First-principles data

InGaZnO₄ (amorphous, quench rate = 3 K/ps), Ga atom (bonded to 4 O; 2.73 Å from the defect) at interstitial H (charge -1; as H on metal; nearest metals Zn at 1.8 Å, In at 2.0 Å, In at 2.4 Å, Ga at 2.7 Å and Ga at 2.7 Å) by r²SCAN (remark: such values missed their lab check; a learned potential made the glass; usually not the lowest form at this charge) -> ⁷¹Ga quadrupole coupling C_Q (eQV_zz/h) 10.2 MHz, quadrupolar asymmetry parameter η_Q 0.80
single Ag adatom at an A step (with a square microfacet) of Co(0001) by r2SCAN+rVV10 -> energy change on moving from the terrace to the foot of the step -0.408 eV
wurtzite AlN co-doped with Zn (16.7% of cation sites) and Ti (16.7% of cation sites), stress-free, one quasi-random Al32Zn8Ti8N48 cell, single domain by HSE06 (remark: not checked against measurements) -> second-order elastic constant C11 341 GPa, second-order elastic constant C12 142 GPa, second-order elastic constant C13 121 GPa, second-order elastic constant C33 296 GPa, second-order elastic constant C44 99 GPa
F/Si(100)-(2×1) (1 ML, one F per dimer atom), Cl atom (bonded to Si of the surface) of reacted SiHCl3 (split into Cl2FHSi (with F from the slab, with no bond to the surface) and Cl (on Si)), coverage 0.85 per nm² by r2SCAN+rVV10 (remark: other products may be lower) -> length of the Cl-Si bond to the substrate 2.05 Å, height above the topmost non-hydrogen atom of the adsorbate-free surface 0.4 Å
gaseous AgCl(NMe3) by PBE0-D3(BJ) -> Ag-Cl bond length (central atom to ligand) 2.272 Å, Ag-N bond length (central atom to ligand) 2.185 Å, q_IAO of the central Ag 0.50 e, net atomic charge of the central silver atom by Bader partitioning 0.45 e
free-standing rutile (P42/mnm) SnO₂(110) slab with 4 cation layers, 2×1 cell, with 2 HCl taken up on each face per 43 Å² cell by r2SCAN+rVV10 (remark: not checked against measurements) -> interlayer relaxation between cation layers 1 and 2 relative to the bulk (numbered from the surface, averaged over both faces) -0.1 %, interlayer relaxation between cation layers 2 and 3 relative to the bulk (numbered from the surface, averaged over both faces) 0.0 %
gaseous TaO2, name: tantalum dioxide by binary-encounter-Bethe (BEB) theory on Hartree-Fock orbitals with an ωB97M-V threshold (remark: not checked against measurements; Hartree-Fock's electronic state may differ from DFT's) -> ⟨σ_ion v⟩ for Maxwellian electrons at kT_e = 2 eV 2.4e-16 m³/s, ⟨σ_ion v⟩ for Maxwellian electrons at kT_e = 3 eV 1.7e-15 m³/s, ⟨σ_ion v⟩ for Maxwellian electrons at kT_e = 5 eV 1e-14 m³/s, ⟨σ_ion v⟩ for Maxwellian electrons at kT_e = 10 eV 5.1e-14 m³/s
amorphous 5:1:3 indium-gallium-zinc oxide, O atom (bonded to 2 In and 1 Ga; to 3 In and 1 Zn without the defect; 1.88 Å from the defect) at interstitial H (charge -1; as a hydroxyl; nearest metals In at 2.5 Å, In at 2.6 Å, In at 2.6 Å, In at 2.7 Å and Zn at 3.4 Å) by r²SCAN (remark: such values missed their lab check; a learned potential made the glass; it may ionize in a larger cell; metals trap two of the electrons, and in HSE06 such forms are almost never as stable as charge +1; includes a lasting rearrangement of the glass) -> C_Q(¹⁷O) 4.75 MHz, quadrupolar asymmetry parameter η_Q 0.16
the aqueous conversion of [Mg(H2O)6]²⁺ (octahedral, singlet) to [Mg(H2O)5]²⁺ (trigonal bipyramidal, singlet), balanced by liquid water by LC-ωPBE-D3(BJ)/SMD//B3LYP-D4 with no outer waters (remark: not checked against measurements) -> standard Gibbs energy change at 25 °C 15.7 kJ/mol
the gas-phase dissociative ionization e⁻ + OsOF4 → OsF4⁺ + O + 2 e⁻ by PBE0-D3(BJ)//ωB97X-D3(BJ) (remark: not checked against measurements; a ground state's spin is unsure) -> 0 K thermochemical limit for the reaction 15.72 eV
single Mo adatom on W(110) with 0.25 ML Pb substituted into the top layer by r2SCAN+rVV10 (remark: the added element's arrangement is assumed) -> minimum adatom–W distance at the TS of the lowest-barrier hop 2.25 Å, Δz from the clean surface's topmost atom, at the saddle point of the hop with the lowest activation energy 1.24 Å, Bader charge at the saddle point for the most favorable hop 0.20 e, size of the adatom's Hirshfeld spin moment at the activated state of the easiest hop 1.97 μ_B
OH-terminated amorphous SiO₂ (4.1 OH nm⁻²), band of the Si-O stretch of OH bonded to Hf and Si (mixed with the bend of OH bonded to Si; one mode per cell) at the reacting site after the step O-H* + HfCl4 → O-HfCl3* + HCl, 1.5 nm² cell by r2SCAN+rVV10 (remark: one small patch, and a learned potential made the glass; the product may have lower forms) -> average length of the bonds undergoing the stretching vibration 1.675 Å, Cartesian force constant of the bonded pair projected onto the bond axis 18.6 eV/Å², relative contribution of the named vibration to the band 47 %